Simulation summary

monoclinic Ga4Au2Ca3 in C2/m | r2SCAN meta-GGA | Au 5d orbital occupancy per atom 9.7 | mean energy of the filled gold 5d states measured from the Fermi level -4.80 eV | Ga 4s orbital occupancy per atom 1.3 | mean energy of the filled gallium 4s states measured from the Fermi level -6.24 eV | Ga 4p orbital occupancy per atom 2.7 | mean energy of the filled gallium 4p states measured from the Fermi level -2.35 eV
FeW2Cl10 in C2/c | r2SCAN+U+rVV10 | Fe 3d orbital occupancy per atom 6.2 | occupied Fe 3d band center relative to the valence band maximum -3.63 eV | W 5d orbital occupancy per atom 4.3 | Cl 3p orbital occupancy per atom 5.4 | occupied Cl 3p band center relative to the valence band maximum -3.31 eV